Simulation summary

Task: estimate the HSE06 ΔSCF on r2SCAN+rVV10 geometries result for a surface F atom (bonded to Si of the adsorbate; 1.9 Å below the adsorbate-free surface's top heavy atom) beside reacted Si2Cl6 (split into Cl5FSi2 (with F from the slab, on Hf) and Cl (on Hf)) on a-HfO2 (6.7 F/nm²) (areal coverage of 0.84 per square nanometer) (remark: its lab check passed, but had no case like this; one small patch, and a learned potential made the glass; the surface is metastable, as it has a lower form; other products may be lower).
Answer: EB(F 1s) (adsorbate-free surface E_vac = 0, calibrated to one experimental line) 692.92 eV